DFT results

r2SCAN gives Cs2HgI (Cmcm) (keeping the Cs2HgBr lattice) a mean NN distance of 3.562 Å and a ⟨d⟩ from the I site to its 6 NNs of 3.761 Å.

HSEsol gives AuPdCuSn (I-4m2) a V/N of 15.9 Å³ per atom.

HSE06 predicts that MnCo3Ga4 (P4/mmm) (+1% uniaxial deformation along [001]) has a density of states within about 0.2 eV of the Fermi energy of 0.296 states/eV per atom, a spin polarization near the Fermi level of -27.02 %, a largest local magnetic moment (spin contribution) of 4.239 μB, a strain-induced change in total energy of 0.887 meV/atom and a uniaxial tensile stress (negative in compression) of -1.344 GPa.

PBEsol predicts that TaRuIrAl (Pmmm) has a theoretical band gap of 0.00 eV.

MACE-MPA-0 (machine-learned potential) predicts that Ti3RuAl3Sn2 (P-62m) has a formation energy of -0.33 eV per atom.

r2SCAN predicts that In4BAs4Sb (R3m) (under 3 GPa pressure) (remark: doubtful) has a density of states within about 0.2 eV of the Fermi energy of 0.079 states/eV per atom.

HSE06 predicts that Y2RuNi3 (R-3m) (remark: without LO-TO splitting) has a highest phonon wavenumber at q = 0 (without LO–TO splitting) of 259 cm-1.

HSE06 gives AcScSO6 (P312) a theoretical minimum direct band gap of 4.296 eV.

LDA gives BaCd2S3 (Immm) a theoretical minimum direct band gap of 0.767 eV.

PET-MAD-S 1.6 (machine-learned potential) predicts that Cd2Zn4S5Se (R3m) has a bulk modulus B of 66 GPa.

TASK predicts that AgGaSe2O8 (C2/m) (remark: doubtful) has a mh* (harmonic average over directions) of 4.664 m₀.

rVV10 gives WSnPtS6 (Cm) a lowest zone-center optical phonon frequency (negative if imaginary) of 51.77 cm-1.

PET-OMAD-S (machine-learned potential) gives Mg2SnS3 (P-3m1) (remark: without LO-TO splitting) a highest phonon wavenumber at q = 0 (without LO–TO splitting) of 344 cm-1.

MACE-MPA-0 (machine-learned potential) predicts that Ti4PdAg3 (P4/mmm) (remark: without LO-TO splitting) has a highest phonon wavenumber at q = 0 (without LO–TO splitting) of 227 cm-1.

PET-MAD-S 1.6 (machine-learned potential) gives BaZnAlSi2 (I-4m2) a lowest zone-center optical phonon frequency (negative if imaginary) of 104.5 cm-1.

HSE06 predicts that CoBiS (Pmn21) (+2.25% isotropic strain within the (010) plane) (remark: doubtful) has a theoretical minimum direct band gap of 0.682 eV.